First-principles data

Q: What does r2SCAN+rVV10 give for antipolar orthorhombic (Pbca) ZrO2 doped with 3.12 cat.% Co, charge-compensated by oxygen vacancies on 1.56% of the O sites (stress-free, one quasi-random Zr31CoO63 cell)?
A: The volume per cation site is 33.63 Å³ and the net spin moment of the cell (from a start with parallel spins) is 3 μB.

Q: What does r2SCAN+rVV10 give for Be-doped wurtzite ZnO with Be on 8.33% of cation sites ((0001) film at -3% biaxial strain, one quasi-random Zn44Be4O48 cell)?
A: The volume per cation site is 21.69 Å³, the c/a ratio is 1.710, the mean internal parameter u is 0.3648 and the mean in-plane stress (positive if tensile) is -7.4 GPa.